{"formula": "V_Si-2H complex near the Si₃N₄/Si(001) interface", "case": "located in Si, interface 1 at a distance of 1.2 Å", "xc": "HISS", "remark": "one site in one model; shallow levels aren't counted; includes a wider rearrangement of the stack", "most stable charge state over the full Si bandgap [e]": 0.00}